Calculated properties

When a complex of a H interstitial defect and an Al monovacancy in aluminium arsenide (AlAs) (q = -2, C3v) is calculated with r2SCAN, the H–As bond length at the defect (64-site supercell, single k-point) is 1.510 angstrom and the total spin magnetic moment is 0 μB.
When a complex of a H interstitial defect and a B monovacancy in c-boron monoarsenide (q = 0, C3v) is calculated with RPBE at r2SCAN's lattice, the H–As bond length at the defect (64-site supercell, single k-point) is 1.527 angstrom.